When ZnFe2O4 (Fd-3m) is measured, the ordered moment is 4 μB (for Fe, 4.2 K). When ZnFe2O4 (spinel, Fd-3m) is measured, the saturation magnetisation is 0.276 T (film, nanostructure, sputtered, annealed 300 C in air, nanocrystalline, cation-disordered, field in plane). With HSE06 hybrid DFT, we obtain for normal spinel ZnFe2O4 a max. atomic moment of 4.06 μB and a Js of 1.55 T.

With r2SCAN meta-GGA, we obtain for NbIn31P32 (P-43m, #215) (remark: the magnetic order is undecided) a max. atomic moment of 1.01 μB, a Js of 0.01 T and an energy change from FM to the most stable non-FM ordering of -2 meV per magnetic atom.